Calculated properties

ordered CdSe0.5Te0.5 [P-4m2], +3% uniaxial strain parallel to [100]
functional: HSE06
computed bandgap: 1.0 eV

InMnZr2 [P4/mmm]
functional: HSE06
computed bandgap: 0.0 eV

La2Cu2O5 [Pbam], -1.2% biaxial strain in the (001) plane
functional: GGA-PBEsol
computed bandgap: 0.0 eV

Li2O8IBr [I-4m2]
functional: HSE06
computed bandgap: 4.6 eV

pyrite-type MgSe2
functional: r2SCAN+D3(BJ)
computed bandgap: 2.1 eV

Cu2Se3 [Cmcm], +1.6% (010) biaxial strain
functional: r2SCAN+rVV10
computed bandgap: 0.0 eV

Si4H8N2S2 [C2/c]
functional: LDA
computed bandgap: 2.8 eV

C4H10NO5Re [Pca21], at 2 GPa
functional: rVV10
computed bandgap: 3.6 eV

CdKGeO3F [P-6m2], same cell size and shape as KSrGeO3F
functional: HSE06@PBE
computed bandgap: 2.2 eV

anatase titania
functional: HSE06
computed bandgap: 3.7 eV
expt.: band gap 3.29 eV (anatase)

In2O (indium(I) oxide) [R-3m]
functional: TASK
computed bandgap: 0.0 eV

Sn3HfS6Se2 [P3m1], (10-10) in-plane biaxial strain of +3%, no out-of-plane cell relaxation
functional: rev-vdW-DF2
computed bandgap: 0.2 eV

ZnCdSn2Se4 [I-42m]
functional: HSE06
computed bandgap: 0.8 eV

Zr2C3 [Cmcm]
functional: r²SCAN
computed bandgap: 0.0 eV

Cd2Pb4Te5Se [C2/m], -2% (001) biaxial strain
functional: optB88-vdW
computed bandgap: 0.0 eV

Hf5AlC2 [P-6m2]
functional: optB88-vdW
computed bandgap: 0.0 eV

Cd2STe [R3m], R3m order with 50% unlike pairs
functional: HSE06
computed bandgap: 0.9 eV

SnVZrS6 [P3m1]
functional: rev-vdW-DF2
computed bandgap: 0.0 eV

NiZn13 [C2/m]
functional: vdW-DF-cx
computed bandgap: 0.0 eV

PdRuSi4 [R-3m]
functional: HSE03
computed bandgap: 0.0 eV

NaAlSe2 [P-3m1]
functional: r²SCAN
computed bandgap: 2.4 eV

ordered AlSe0.25S0.75 [Cm]
functional: HSE06+D3(BJ)
computed bandgap: 2.0 eV

LiBi4Nb3O14 [C2/c], +4.5% shear strain between [001] and [010]
functional: LDA
computed bandgap: 2.9 eV
expt.: unstrained LiBi4Nb3O14 (C2/c): band gap 3.0 eV

Pd4ZrHf3Ge4 [Pm], (001) in-plane biaxial strain of +1%, no out-of-plane cell relaxation
functional: r2SCAN+SOC
computed bandgap: 0.0 eV